Calculated properties

CH3C(CH2)NCH2* → CH3C(CH2)NCH* + H* on the Ni/Si-terminated NiSi(010) surface (lattice parameters b < a < c) by r2SCAN+rVV10//rev-vdW-DF2 (remark: the same calculation in rev-vdW-DF2 missed its lab check) => activation energy from the adsorbed reactant 1.54 eV, E_TS relative to the gas-phase reactant -2.47 eV
MgZnO2 (No. 26), silicon-on-oxygen substitution, ordered alloy, substitution at a 2a site surrounded by 2 magnesium and 2 zinc atoms, on average 1.98 Å away by r2SCAN with HSE06 band edges (remark: a further charge may be stable) => maximum stable charge state 6 e, lowest charge state that is stable 1 e
SOCl2 on a (2×2)-O overlayer at fcc hollows on Ir(111), θ_O = 1/4 ML, undissociated, 0.98 molecules/nm² by r2SCAN+rVV10 (remark: not checked against measurements; at best metastable, as a reacted form is lower in r2SCAN+rVV10) => binding energy to the surface (negative if bound) -1.41 eV
wurtzite AlN (P63mc), Zn on Al's site next to interstitial H, charge +1, spin 1/2, about Cs symmetry, nucleus: Zn with 1 H at 1.85 Å, 3 N at 1.89 to 2.04 Å and 2 Al at 2.62 to 2.63 Å, part of the defect, 2.04 Å from the atom with the most spin by HSE06 => C_Q(⁶⁷Zn) -48.7 MHz, quadrupole asymmetry parameter 0.64, net unpaired spin inside the atomic Voronoi polyhedron 0.054 electrons, s-projected spin magnetization within the atom's PAW sphere -0.018 electrons, atomic p spin population ρ_p (PAW sphere) 0.028 electrons, N_d↑ − N_d↓ in the atom's PAW sphere 0.052 electrons
MgAl2O4 (amorphous), one Ar atom, lowest-energy site in one cell, centered 2.42 Å from the nearest atom of the pristine glass, shortest contact Ar–O 2.67 Å by r2SCAN on r2SCAN+rVV10 geometries (remark: not checked against measurements; a learned potential made the glass; bonds of the glass change) => dissolution energy (referenced to the free gas, negative if favorable) 1.68 eV
wurtzite GaN (P63mc), B on Ga's site next to Be on Ga's site, charge 0, spin 1/2, about Cs symmetry, nucleus: B with 4 N at 1.60 to 1.67 Å, part of the defect, 1.6 Å from the atom with the most spin by r2SCAN on HSE06 geometries (remark: in a test radical the isotropic part was over 25% off the all-electron value) => ¹¹B Fermi contact term A_iso -25.2 MHz, A_dip(¹¹B) (A∥ = A_iso + 2A_dip) 2.42 MHz
amorphous Ga-Zn oxide (Ga:Zn = 5:1), O atom (bonded to 2 Ga and 1 Zn; 3.39 Å from the defect) at an O vacancy holding two H (charge 0; as two H on metals; the missing O was bonded to 3 Ga; nearest metals Ga at 1.7 Å, Ga at 1.9 Å, Ga at 2.3 Å, Ga at 3.3 Å and Ga at 3.4 Å) by LAK on r2SCAN geometries (remark: such values missed their lab check; a learned potential made the glass) => NQCC C_Q for ¹⁷O 5.42 MHz
the reaction RuH2(PF3)4* + H* → RuH(PF3)4* + H2* on Al-terminated RuAl(100) precovered with 13.6 H per nm², 1.61 nm² cell by rev-vdW-DF2 (remark: this method missed its lab check on clean surfaces' barriers; the clean surface's value is doubtful; the clean surface's cell may differ in width) => E_TS(covered) − E_TS(clean), both relative to the gas phase -0.62 eV
monoclinic HfO2 (P21/c), Al on Hf's site next to W on Hf's site, charge -1, spin 1, about C1 symmetry, nucleus: Hf with 7 O at 2.03 to 2.27 Å, 3.3 Å from the atom with the most spin by HSE06 (remark: hardly checked against measurements for such a metal; the isotropic part lacks core polarization) => ¹⁷⁷Hf principal hyperfine coupling constant (smallest in magnitude) 4.44 MHz, ¹⁷⁷Hf HFC principal value A_ii (second largest in magnitude) 4.70 MHz, ¹⁷⁷Hf A-tensor eigenvalue of largest magnitude 5.26 MHz
SnF4(001) surface, reaction Sn* + 4 F* + 3 HBr(g) → Sn vacancy + SnFBr3(g) + 3 HF(g) at a top Sn atom (originally bonded to 6 F), cell area 1.65 nm² by RPBE//r2SCAN+rVV10 (remark: r2SCAN+rVV10 missed its lab check on which materials etch) => energy of the overall reaction per atom removed -0.14 eV
B on Si's site near the interface of SiO2 on Si0.75Ge0.25(001) strained to Si, 1.1 Å into the amorphous SiO2 from interface 1, at a site bonded to 4 O, Fermi level at the VBM of Si0.75Ge0.25, against α-rhombohedral B and Si by HISS (remark: one site in one model; not checked against measurements) => defect formation energy in charge state -1 2.95 eV
α-cristobalite SiO2(101) with 4.9 single silanols per nm², those unreacted O-H bonds that were held in place (4 per cell) around the step O-HfCl3* + tBuOH → O-HfCl2(OtBu)* + HCl (earlier: HfCl4 binds at O-H and loses Cl as HCl), 1.6 nm² cell by finite-field PBEsol (remark: not checked against measurements; each bond is taken as a local mode) => total infrared stretching intensity before the reaction step, polarised perpendicular to the surface 161 km/mol
beta-Si3N4, silicon–aluminum complex (Si_N–Al_Si), charge +1, spin 1/2, on the N site with 3 Si at a mean 1.73 Å, about C1 symmetry, nucleus: N with 2 Si at 1.68 to 1.71 Å and 1 Al at 1.79 Å, 2.67 Å from the atom with the most spin by HSE06 (remark: this charge is never the stable one) => smallest-magnitude principal value of the ¹⁴N hyperfine tensor 21.0 MHz, ¹⁴N HFC principal value A_ii (second largest in magnitude) 21.2 MHz, ¹⁴N hyperfine A-tensor eigenvalue with the largest absolute value 36.5 MHz, part of the ¹⁴N hyperfine constant a_iso due to core-electron spin polarization -4.68 MHz
4H-SiC (P63mc), S on C's site next to a vacancy of C, 4H polytype, charge 0, C1 symmetry by r²SCAN (remark: the structure may be metastable in r2SCAN) => mean S–Si distance (defect S to 3 Si neighbours) 2.165 Å, net integrated spin magnetization 0 Bohr magnetons
Pd in place of one Ti atom 4.2 Å below the Si-terminated C49-TiSi2(021) surface, axes a < c < b by rev-vdW-DF2 (remark: this method missed its lab check on pure metals; the real surface would probably be partly covered by its own adatoms) => Pd-for-Ti substitution energy vs. solid palladium and titanium 2.53 eV, segregation energy relative to the equivalent site 4.5 Å below the surface (negative if this site is favored) 0.10 eV
elementary step CoH(PF3)3* → CoH(PF3)2* + PF3* on CoSi2(110) with mixed Co/Si termination by rev-vdW-DF2 (remark: this method puts whole depositions too far uphill) => reaction energy with each species adsorbed separately -0.53 eV